Simulation summary

| compound | case | method | O effective coordination number | average bond distance of O to its bonded neighbors [Å] |
|---|---|---|---|---|
| cubic zinc-blende ZnO with 8.33% of the cations substituted by Li and 8.33% by Ga | stress-free, Zn$_{40}$Li$_4$Ga$_4$O$_{48}$ SQS supercell, one configuration | r2SCAN+rVV10 | 3.9 | 1.951 |
| 3.12 cat.% Ca-doped tetragonal Hf$_{0.5}$Zr$_{0.5}$O$_2$ (P42/nmc) with 1.56% compensating plus 3.12% uncompensated vacancies on the O sites | stress-free, Zr$_{16}$Hf$_{15}$CaO$_{61}$ SQS supercell, one configuration | r2SCAN+rVV10 | 3.4 | 2.146 |